| compound | space group | method | calculated electronic band gap [eV] | measured |
|---|---|---|---|---|
| Zr3CN2 | P-3m1 | r²SCAN | 0.00 | - |
| Na3AgBr4 | Pm-3m | HSE06 | 2.69 | - |
| KICl2 | Pbca | DD-RSH-CAM with spin-orbit coupling | 4.94 | - |
| Ba3CaTi4O12 | I4mm | HSE06 | 3.48 | - |
| MgSiF6 | R-3 | r²SCAN | 8.96 | - |
| La5CuBi3 | P63/mcm | r²SCAN+rVV10 | 0.00 | - |
| CdS | P3m1 | HSE06+D3 | 1.81 | CdS (P63mc): band gap 2.41 eV |
| Tl5Ag(PO4)2 | P1 | G0W0 with spin-orbit coupling | 3.14 | - |
| GdFeCo2B2 | Cmmm | r²SCAN | 0.00 | - |
| KZn(BH4)Cl2 | P21/m | HSE06 | 6.52 | - |
| SbPS4 | P-1 | HSE06 | 2.58 | - |
| Tl2TiS3 | Cmcm | HSE06 | 1.53 | - |
| InAl3P4 | R3m | HSE06 | 1.82 | - |
| Li2GaVO4 | I-4m2 | r²SCAN+U | 1.00 | - |
| NaMg2F5 | Cmmm | r²SCAN | 6.96 | - |
| LuSI | Pmmn | DD-r²SCANH with spin-orbit coupling | 4.06 | - |
| LiCaRhH6 | F-43m | HSE06 | 4.07 | - |
| K2BaNb2O7 | I4/mmm | HSE06 | 2.86 | - |
| BaPbSi2O6 | Fm-3m | HSE06 | 2.77 | - |
| AgZn2InS4 | Pmn21 | GW (G0W0@r²SCAN) | 2.45 | Ag0.5In0.5ZnS2 (alloy): optical gap 1.95 eV (solid solution of ZnS and AgInS2) |
| SnAsI | P3m1 | HSE06 | 1.32 | - |
| Bi2HgSe2Cl4 | P21/c | r²SCAN | 2.56 | - |
| Ba2ZrSi2O8 | P-3 | GW (G0W0@r²SCAN) | 6.62 | - |
| Rb2(IO3)(NO3) | Cm | an optimally tuned hybrid with spin-orbit coupling | 5.12 | - |